Ni₅Te₂O₁₂ in R3̄
functional: r²SCAN+U
calculated bandgap: 0.92 eV

CsLuO₂ in P4/nmm
functional: r²SCANh
net magnetization: 0.00 μ_B/atom